DFT results

[r²SCAN] monoclinic HfO₂ [#14], copper-nitrogen pair (Cuᵢ–N_O) (remark: N_O–Cu_i(+5) may not be converged; the host may rearrange around N_O(+3)): association energy (N_O³⁺ + Cuᵢ²⁺ -> (N_O-Cuᵢ)⁵⁺, positive means attraction) = -0.96 eV